{"formula": "Co-Ir compound Co8Ir", "sg": "I4/mmm", "case": "pH: 0", "xc": "RPBE", "RPBE hydrogen adsorption potential [V]": 0.21, "hydrogen electrosorption valency γ (DFT-RPBE)": 1}